DFT results

Sc2Ru5GaSi2 [P4/mbm], dilute Ni solute
functional: r2SCAN
remark: it replaces Ru; with a chemical potential of -0.24 eV for the replaced atom
solution energy relative to the elemental solute: -0.24 eV

ZnO, Cl_O-Cu_Zn pair
functional: r2SCAN
ε(+/0) − Ev: 1.07 eV

polar orthorhombic HfO2 [Pca21, orthorhombic], Si_Hf-Zr_Hf pair
functional: PBE0
pairing energy (positive = bound) for Si_Hf[+] + Zr_Hf[0] ⇌ (Si_Hf–Zr_Hf)[+]: 0.02 eV
pairing energy (positive = bound) for Si_Hf[0] + Zr_Hf[0] ⇌ (Si_Hf–Zr_Hf)[0]: 0.02 eV
pairing energy (positive = bound) for Si_Hf[-] + Zr_Hf[0] ⇌ (Si_Hf–Zr_Hf)[-]: 0.03 eV
pairing energy (positive = bound) for Si_Hf[2-] + Zr_Hf[0] ⇌ (Si_Hf–Zr_Hf)[2-]: 0.05 eV

tetragonal ZnMgSe2 [I-42d, tetragonal], v_Zn defect
functional: r²SCAN+rVV10 with HSE06 band edges
remark: further charges may be stable
ZPL (e⁻ capture at q = -1): 1.47 eV
structural relaxation energy after a defect of charge -1 captures an electron: 0.52 eV
mean phonon energy Eph for capture of an electron by the -1 charge state: 25 meV
lower bound on the electron–phonon coupling strength (Huang–Rhys S) for electron capture at defect charge -1: 21.1
classical ΔEb for nonradiative electron capture at charge -1: 0.43 eV
emission peak energy for radiative electron capture in charge state -1: 0.95 eV

cubic K3Sb, Sn_Sb defect, in the growth that favours it most
functional: r²SCAN+rVV10 with HSE06 band edges
E_form at the VBM (q = +1): -0.07 eV
E_form at the VBM (q = 0): 0.48 eV
E_form at the VBM (q = -1): 1.66 eV

tetragonal Zn2GeSiP4 [I-4, tetragonal], (101) surface plane, outermost layer Zn, subsurface P and Ge, from the bulk band edges
functional: r2SCAN
IP: 4.92 eV

MnSe [P63mc], (10-10) surface, ending in MnSe over MnSe, from the bulk band edges
functional: HSE06
IP: 6.82 eV

ZrCu4Ag [F-43m], neutral Cu vacancy, Cu-rich
functional: r2SCAN
unrelaxed E_form: 1.27 eV
Δμ_tot: 0.0 μ_B

alpha-Al2O3, C_Al-Y_Al pair
functional: HSE06
pairing energy (positive = bound) for C_Al[2+] + Y_Al[0] ⇌ (C_Al–Y_Al)[2+]: 0.71 eV
pairing energy (positive = bound) for C_Al[+] + Y_Al[0] ⇌ (C_Al–Y_Al)[+]: 0.51 eV
pairing energy (positive = bound) for C_Al[0] + Y_Al[0] ⇌ (C_Al–Y_Al)[0]: 0.58 eV
pairing energy (positive = bound) for C_Al[-] + Y_Al[0] ⇌ (C_Al–Y_Al)[-]: 0.72 eV

rutile GeO2 [P42/mnm, tetragonal], As_Ge-N_O pair
functional: PBE0
remark: As_Ge–N_O(+4) has rearranged away from the named sites; As_Ge–N_O(+4) may not be converged
pairing energy (positive = bound) for As_Ge[+] + N_O[3+] ⇌ (As_Ge–N_O)[4+]: -0.25 eV

BeSiP2 [I-42d], (101) surface, ending in half a plane of P over Be, from the bulk band edges
functional: HSE06
EA: 3.66 eV

triclinic Te2O3F2 [P-1, triclinic], N_O defect, site 2i at 0.39 0.15 0.07
functional: HSE06
ε(+/0) − Ev: 1.31 eV
Ec − ε(+/0): 3.35 eV
ε(0/-) − Ev: 1.44 eV
Ec − ε(0/-): 3.22 eV

orthorhombic TiGd2O5 [Pnma, orthorhombic], (210) surface plane, outermost layer 3 O, subsurface O, from the bulk band edges
functional: r2SCAN
EA: 2.65 eV

SnO2, interstitial vanadium diffusion, rutile, charge state +4, unpaired electrons: 1
functional: CCSD(T) embedded in RPA+
remark: this method missed its lab check
migration barrier along [0 0 1]: 0.73 eV

4H-SiC, pair made of vanadium replacing silicon and the carbon self-interstitial
functional: r2SCAN
pairing energy (positive = bound) for V_Si[+] + C_i[2+] ⇌ (V_Si–C_i)[3+]: 0.71 eV
pairing energy (positive = bound) for V_Si[+] + C_i[+] ⇌ (V_Si–C_i)[2+]: 1.33 eV
pairing energy (positive = bound) for V_Si[0] + C_i[+] ⇌ (V_Si–C_i)[+]: 1.97 eV
pairing energy (positive = bound) for V_Si[0] + C_i[0] ⇌ (V_Si–C_i)[0]: 2.23 eV
pairing energy (positive = bound) for V_Si[-] + C_i[0] ⇌ (V_Si–C_i)[-]: 2.33 eV

monoclinic HfKS2F [P21/m, monoclinic], v_K defect, in the growth that favours it most
functional: r²SCAN with HSE06 band edges
remark: further charges may be stable
ΔHf (EF = E_VBM + Eg/2): 0.68 eV